{"compound": "In24OsAs7Te24", "space_group": "Cm", "method": "r²SCAN+rVV10", "cell volume per atom [Å³ per atom]": 33.5}
{"compound": "MgGa2SiN4", "space_group": "I-42m", "system": "Ge on Mg's site", "method": "the study of a defect in HSE06 (with r²SCAN's lattice and size correction)", "E_C − E_D (HSE06) [eV]": 0.74, "deepest defect level from the nearest band edge (HSE06) [eV]": 0.74}
{"compound": "KBiF6", "space_group": "P42/mcm", "method": "r²SCAN+rVV10", "net magnetic moment μ [Bohr magnetons per atom]": 0.00}
{"compound": "MgCdGe2P4", "space_group": "I-4", "method": "r²SCAN, without spin-orbit coupling, over all directions", "CBM effective mass [m_0]": 0.39}
{"compound": "Gd3Al5O12 garnet", "method": "r²SCAN (on a learned potential's structures, which DFT didn't relax again where its forces were small, with any size correction from that potential's own relaxations)", "3D O vacancy migration barrier [eV]": 0.93}
{"compound": "Cu3VSe4", "space_group": "P-43m", "method": "r²SCAN+rVV10", "G [GPa]": 25, "modulus of elasticity in tension [GPa]": 62}
{"compound": "ZnBeGe2N4", "space_group": "I-4", "method": "r2SCAN", "crystallographic density D_x [g/cm^3]": 5.56, "energy above the convex hull of competing phases [meV/atom]": 37, "cohesive energy E_c [eV per atom]": 4.51}
{"compound": "HfTi5N5", "space_group": "C2/m", "method": "r2SCAN", "G [GPa]": 142, "modulus of elasticity in tension [GPa]": 357}
{"compound": "Nb2C", "space_group": "Pnma", "method": "r2SCAN", "elongation of the Wulff shape": 1.04, "particle flatness (Wulff model)": 1.03, "area fraction of the dominant facet family in the Wulff shape [%]": 20, "⟨γ⟩_Wulff [J/m²]": 2.88, "nanoparticle formation energy (size 5 nm) [eV per atom]": -0.272, "equilibrium morphology sphericity": 0.95}
{"compound": "GaCrO3", "space_group": "R32", "method": "r2SCAN", "G [GPa]": 115, "modulus of elasticity in tension [GPa]": 298}
{"compound": "SrRh3Zn2", "space_group": "P6/mmm", "method": "r2SCAN", "K_0 [GPa]": 127}
{"compound": "Ba2ErBiO6", "space_group": "C2/m", "system": "start: r²SCAN", "method": "GW (G0W0@r²SCAN)", "remark": "4f levels left out", "calculated energy gap [eV]": 4.30}